DFT results

With r²SCAN, we obtain for one impact of a neutral 75 eV Ar atom on Si(100)-2×1 fully covered by Cl-Si-Si-Cl dimers (impinging along the normal 0.1 Å from the top atom (Cl), path 0.10 Å from Cl raised 1.9 Å above the top and 0.67 Å from Si at the top, 0 K substrate) (remark: not checked against measurements; the slab is thin for this impact; not converged with the k-mesh; a longer run might end differently; one trajectory, not a mean) a ΔE from the pre-impact slab and free projectile to the relaxed slab and everything that left it, at rest of 17.73 eV.